Calculated properties

With DFT (LDA), we obtain for anatase-structured TiO₂ ((001) film clamped to the lattice of LaNiO3, space group I41/amd, the ideal anatase cell's axes a ≤ b) (remark: the same calculation in PBEsol on the r2SCAN+rVV10 structure missed its lab check) a high-frequency dielectric constant along a of 6.91, a relative permittivity at optical frequencies for E ∥ b of 6.91 and a high-frequency dielectric constant along c of 6.32.
Calculations on Sc-substituted anatase TiO₂ with 2 Sc on the Ti sublattice and 1 vacancy on the O sublattice per 12 f.u. (lowest arrangement found, stress-free, space group P1, the ideal anatase cell's axes a ≤ b) with DFT (LDA) (remark: the same calculation in PBEsol on the r2SCAN+rVV10 structure missed its lab check) yield a high-frequency dielectric constant along a of 6.04, a relative permittivity at optical frequencies for E ∥ b of 5.54 and a high-frequency dielectric constant along c of 5.54.
Calculations on Ruddlesden-Popper Sr₃Ti₂O₇ with Ti-site Hf substitution (x = 1/2 per formula unit) (stress-free, space group C2, the ideal Ruddlesden-Popper cell's axes a ≤ b) with PBEsol on r2SCAN+rVV10 geometries (remark: this method missed its lab check) yield a high-frequency dielectric constant along a of 5.15, a relative permittivity at optical frequencies for E ∥ b of 5.15 and a high-frequency dielectric constant along c of 4.98.
With DFT (LDA), we obtain for a (001) superlattice of anatase TiO2 and HfO2 (3 and 1 cation planes in turn, stress-free, space group P-421m, the ideal anatase cell's axes a ≤ b) (remark: the same calculation in PBEsol on the r2SCAN+rVV10 structure missed its lab check) a high-frequency dielectric constant along a of 6.23, a relative permittivity at optical frequencies for E ∥ b of 6.23 and a high-frequency dielectric constant along c of 5.54.
Calculations on rock-salt-structured MgO with Mg-site Be substitution (2 in 16 f.u.) (lowest arrangement found, stress-free, space group Cc, pseudocubic axes a ≤ b ≤ c) with PBEsol on r2SCAN+rVV10 geometries (remark: this method missed its lab check) yield a high-frequency dielectric constant along a of 3.19, a relative permittivity at optical frequencies for E ∥ b of 3.19 and a high-frequency dielectric constant along c of 3.16.
Calculations on a TiO₂/SiO₂ superlattice (rutile phase, (100) stacking) (2 and 1 cation planes in turn, stress-free, space group Pnnm, the ideal rutile cell's axes) with DFT (LDA) (remark: the same calculation in PBEsol on the r2SCAN+rVV10 structure missed its lab check) yield a high-frequency dielectric constant along a of 5.64, a relative permittivity at optical frequencies for E ∥ b of 5.61 and a high-frequency dielectric constant along c of 7.35.
Calculations on anatase (TiO₂)_8 containing 1 substitutional Sn at Ti positions ((001) film at +2% biaxial strain, space group P2, the ideal anatase cell's axes a ≤ b) with DFT-PBEsol (remark: the same calculation in PBEsol on the r2SCAN+rVV10 structure missed its lab check) yield a high-frequency dielectric constant along a of 6.37, a relative permittivity at optical frequencies for E ∥ b of 6.37 and a high-frequency dielectric constant along c of 6.06.
Calculations on TiO₂:B (rutile, 2 B_Ti + 1 V_O in 8 f.u.) (lowest arrangement found, stress-free, space group P1, the ideal rutile cell's axes a ≤ b) with DFT (LDA) (remark: the same calculation in PBEsol on the r2SCAN+rVV10 structure missed its lab check; the rutile cell is probably only metastable) yield a high-frequency dielectric constant along a of 5.25, a relative permittivity at optical frequencies for E ∥ b of 5.06 and a high-frequency dielectric constant along c of 6.56.
With DFT-PBEsol, we obtain for perovskite SrTiO3 with 1 La for Sr and 1 Al for Ti in 4 formula units (lowest arrangement found, (001) film at -3% biaxial strain, space group P2, pseudocubic axes a ≤ b) (remark: the same calculation in PBEsol on the r2SCAN+rVV10 structure missed its lab check; for one orientation of the dopants) a high-frequency dielectric constant along a of 5.68, a relative permittivity at optical frequencies for E ∥ b of 5.81 and a high-frequency dielectric constant along c of 5.61.
Calculations on Zr-alloyed SrTiO₃ perovskite with 4 Zr on the Ti sublattice per 8 formula units (one quasi-random cell, stress-free, space group Cc, pseudocubic axes a ≤ b ≤ c) with DFT-PBEsol (remark: the same calculation in PBEsol on the r2SCAN+rVV10 structure missed its lab check) yield a high-frequency dielectric constant along a of 5.21, a relative permittivity at optical frequencies for E ∥ b of 5.16 and a high-frequency dielectric constant along c of 5.16.
With DFT-PBEsol, we obtain for Ruddlesden-Popper Sr3Ti2O7 with 2 Al for Ti and 1 O vacancy in 2 formula units (lowest arrangement found, stress-free, space group Cmmm, the ideal Ruddlesden-Popper cell's axes a ≤ b) (remark: the same calculation in PBEsol on the r2SCAN+rVV10 structure missed its lab check) a high-frequency dielectric constant along a of 4.43, a relative permittivity at optical frequencies for E ∥ b of 4.43 and a high-frequency dielectric constant along c of 4.52.
Calculations on perovskite SrTiO3 with 5 Zr for Ti in 8 formula units (one quasi-random cell, stress-free, space group P1, pseudocubic axes a ≤ b ≤ c) with PBEsol on r2SCAN+rVV10 geometries (remark: this method missed its lab check) yield a high-frequency dielectric constant along a of 5.01, a relative permittivity at optical frequencies for E ∥ b of 5.02 and a high-frequency dielectric constant along c of 5.14.
With DFT-PBEsol, we obtain for an anatase-type TiO₂–ZrO₂ superlattice with (001) stacking (2 and 2 cation planes in turn, stress-free, space group P21/m, the ideal anatase cell's axes a ≤ b) (remark: the same calculation in PBEsol on the r2SCAN+rVV10 structure missed its lab check) a high-frequency dielectric constant along a of 5.45, a relative permittivity at optical frequencies for E ∥ b of 5.25 and a high-frequency dielectric constant along c of 5.07.
With DFT-PBEsol, we obtain for TiO₂:Er (rutile, 2 Er_Ti + 1 V_O in 16 f.u.) (lowest arrangement found, stress-free, space group P1, the ideal rutile cell's axes a ≤ b) (remark: the same calculation in PBEsol on the r2SCAN+rVV10 structure missed its lab check; the rutile cell can't hold a distortion that may lower it) a high-frequency dielectric constant along a of 6.21, a relative permittivity at optical frequencies for E ∥ b of 6.14 and a high-frequency dielectric constant along c of 7.10.
Calculations on In-substituted anatase TiO₂ with 2 In on the Ti sublattice and 1 vacancy on the O sublattice per 12 f.u. (lowest arrangement found, stress-free, space group P1, the ideal anatase cell's axes a ≤ b) with PBEsol on r2SCAN+rVV10 geometries (remark: this method missed its lab check) yield a high-frequency dielectric constant along a of 5.95, a relative permittivity at optical frequencies for E ∥ b of 5.45 and a high-frequency dielectric constant along c of 5.53.
Calculations on anatase TiO2 ((001) film at +2% biaxial strain, space group I41/amd, the ideal anatase cell's axes a ≤ b) with DFT (LDA) (remark: the same calculation in PBEsol on the r2SCAN+rVV10 structure missed its lab check) yield a high-frequency dielectric constant along a of 6.94, a relative permittivity at optical frequencies for E ∥ b of 6.94 and a high-frequency dielectric constant along c of 6.43.
With DFT-PBEsol, we obtain for perovskite NaTaO3 ((001) film at +1% biaxial strain, space group P21/m, pseudocubic axes a ≤ b) (remark: the same calculation in PBEsol on the r2SCAN+rVV10 structure missed its lab check) a high-frequency dielectric constant along a of 5.29, a relative permittivity at optical frequencies for E ∥ b of 5.29 and a high-frequency dielectric constant along c of 5.25.
With DFT-PBEsol, we obtain for SrTiO₃ perovskite ((111) film at +1% biaxial strain, space group P1, pseudocubic axes a ≤ b ≤ c) (remark: the same calculation in PBEsol on the r2SCAN+rVV10 structure missed its lab check) a high-frequency dielectric constant along a of 6.00, a relative permittivity at optical frequencies for E ∥ b of 6.07 and a high-frequency dielectric constant along c of 6.11.
Calculations on the 8-formula-unit anatase TiO₂ cell containing 2 substitutional Y_Ti and 2 interstitial Li_i (lowest arrangement found, stress-free, space group P-1, the ideal anatase cell's axes a ≤ b) with PBEsol on r2SCAN+rVV10 geometries (remark: this method missed its lab check; the anatase cell is partly reconstructed) yield a high-frequency dielectric constant along a of 5.85, a relative permittivity at optical frequencies for E ∥ b of 5.48 and a high-frequency dielectric constant along c of 5.23.
With PBEsol on r2SCAN+rVV10 geometries, we obtain for perovskite SrTiO₃:La,Al (1 La_Sr + 1 Al_Ti per 4 f.u.) (lowest arrangement found, (001) film clamped to the lattice of SrRuO3, space group P1, pseudocubic axes a ≤ b) (remark: this method missed its lab check; for one orientation of the dopants) a high-frequency dielectric constant along a of 5.74, a relative permittivity at optical frequencies for E ∥ b of 5.65 and a high-frequency dielectric constant along c of 5.74.
Calculations on TiO₂:Ga (rutile, 2 Ga_Ti + 1 V_O in 12 f.u.) (lowest arrangement found, stress-free, space group Pmm2, the ideal rutile cell's axes a ≤ b) with PBEsol on r2SCAN+rVV10 geometries (remark: this method missed its lab check) yield a high-frequency dielectric constant along a of 6.37, a relative permittivity at optical frequencies for E ∥ b of 6.37 and a high-frequency dielectric constant along c of 7.62.
Calculations on perovskite SrTiO3 with 1 Hf for Ti in 4 formula units ((001) film clamped to the lattice of SrRuO3, space group P4, pseudocubic axes a ≤ b) with PBEsol on r2SCAN+rVV10 geometries (remark: this method missed its lab check; functionals give different space groups; for one orientation of the dopants) yield a high-frequency dielectric constant along a of 5.68, a relative permittivity at optical frequencies for E ∥ b of 5.68 and a high-frequency dielectric constant along c of 5.48.
Calculations on the RP-type layered perovskite Sr₂TiO₄ ((001) film at +3% biaxial strain, space group Fmm2, the ideal Ruddlesden-Popper cell's axes a ≤ b) with PBEsol on r2SCAN+rVV10 geometries (remark: this method missed its lab check; functionals give different space groups) yield a high-frequency dielectric constant along a of 4.90, a relative permittivity at optical frequencies for E ∥ b of 4.90 and a high-frequency dielectric constant along c of 4.80.
With DFT-PBEsol, we obtain for Ba-alloyed SrTiO₃ perovskite with 4 Ba on the Sr sublattice per 8 formula units (one quasi-random cell, (001) film clamped to the lattice of LaNiO3, space group P42mc, pseudocubic axes a ≤ b) (remark: the same calculation in PBEsol on the r2SCAN+rVV10 structure missed its lab check; functionals give different forms of the perovskite cell; for one orientation of the dopants) a high-frequency dielectric constant along a of 5.87, a relative permittivity at optical frequencies for E ∥ b of 5.87 and a high-frequency dielectric constant along c of 4.95.
With DFT (LDA), we obtain for anatase TiO2 with 1 Si for Ti in 8 formula units (stress-free, space group P-42m, the ideal anatase cell's axes a ≤ b) (remark: the same calculation in PBEsol on the r2SCAN+rVV10 structure missed its lab check) a high-frequency dielectric constant along a of 6.42, a relative permittivity at optical frequencies for E ∥ b of 6.42 and a high-frequency dielectric constant along c of 6.03.
With PBEsol on r2SCAN+rVV10 geometries, we obtain for a (111) superlattice of perovskite SrTiO3 and CaHfO3 (3 and 1 cation planes in turn, stress-free, space group R3, pseudocubic axes a ≤ b ≤ c) (remark: this method missed its lab check) a high-frequency dielectric constant along a of 5.60, a relative permittivity at optical frequencies for E ∥ b of 5.60 and a high-frequency dielectric constant along c of 5.61.
Calculations on TiO₂:Al (rutile, 2 Al_Ti + 1 V_O in 16 f.u.) (lowest arrangement found, (110) film clamped to the lattice of MoO2, space group P1, the ideal rutile cell's axes a ≤ b) with DFT-PBEsol (remark: the same calculation in PBEsol on the r2SCAN+rVV10 structure missed its lab check; the rutile cell can't hold a distortion that may lower it; for one orientation of the dopants) yield a high-frequency dielectric constant along a of 5.73, a relative permittivity at optical frequencies for E ∥ b of 5.72 and a high-frequency dielectric constant along c of 7.30.
With PBEsol on r2SCAN+rVV10 geometries, we obtain for Hf-doped rutile TiO₂ (1 Hf replacing Ti in 8 formula units) ((001) film at -2% biaxial strain, space group C2/m, the ideal rutile cell's axes a ≤ b) (remark: this method missed its lab check) a high-frequency dielectric constant along a of 7.07, a relative permittivity at optical frequencies for E ∥ b of 7.07 and a high-frequency dielectric constant along c of 8.11.
Calculations on Ba-alloyed SrTiO₃ perovskite with 1 Ba on the Sr sublattice per 4 formula units ((001) film at 0% biaxial strain, space group Pm, pseudocubic axes a ≤ b) with DFT (LDA) (remark: the same calculation in PBEsol on the r2SCAN+rVV10 structure missed its lab check; for one orientation of the dopants; its symmetry isn't settled) yield a high-frequency dielectric constant along a of 6.32, a relative permittivity at optical frequencies for E ∥ b of 6.32 and a high-frequency dielectric constant along c of 6.35.
Calculations on perovskite-phase SrTiO₃ with 2 tantalum substituted for titanium and 1 strontium vacancy for every 8 formula units (lowest arrangement found, stress-free, space group P2, pseudocubic axes a ≤ b ≤ c) with DFT (LDA) (remark: the same calculation in PBEsol on the r2SCAN+rVV10 structure missed its lab check) yield a high-frequency dielectric constant along a of 5.97, a relative permittivity at optical frequencies for E ∥ b of 6.03 and a high-frequency dielectric constant along c of 5.80.
Calculations on Al-substituted anatase TiO₂ with 2 Al on the Ti sublattice and 1 vacancy on the O sublattice per 8 f.u. (lowest arrangement found, (101) film at -2% biaxial strain, space group P1, the ideal anatase cell's axes) with DFT (LDA) (remark: the same calculation in PBEsol on the r2SCAN+rVV10 structure missed its lab check; the anatase cell is partly reconstructed; functionals give different space groups; for one orientation of the dopants) yield a high-frequency dielectric constant along a of 5.57, a relative permittivity at optical frequencies for E ∥ b of 5.70 and a high-frequency dielectric constant along c of 5.73.
With PBEsol on r2SCAN+rVV10 geometries, we obtain for MgO with the sodium chloride structure ((001) film at -2% biaxial strain, space group I4/mmm, pseudocubic axes a ≤ b) (remark: this method missed its lab check) a high-frequency dielectric constant along a of 3.09, a relative permittivity at optical frequencies for E ∥ b of 3.09 and a high-frequency dielectric constant along c of 3.17.